Simulation summary

ordered Hg0.8Zn0.2S [I-4m2, no. 119]
functional: PET-MAD-S 1.6 (machine-learned potential)
formation enthalpy: -0.37 eV per atom

YSc6InN8 [C2/m, no. 12], at 12 GPa
functional: AM05
calculated band gap: 0.26 eV